We ran SevenNet-l3i5 (machine-learned potential) on GeO4Si (space group P1) (P1-ordered, unlike-pair fraction 50%) (remark: doubtful: the cells may differ in a second way, such as a distortion that only some of them made, so their differences needn't come from the stated change) and found that its energy relative to the C2 order with 75% unlike pairs is -13.54 meV/atom.